First-principles data

GGA-PBEsol gives HfMoN₂ in Pnma a bulk modulus B of 313 GPa.
rev-vdW-DF2 predicts that SiGeS₄ in I4₁/a has a bulk modulus B of 34 GPa.